CdAs2O6 (space group P-31m) was studied in PBE+D3(BJ), where its average electron effective mass equals 0.25 m_e.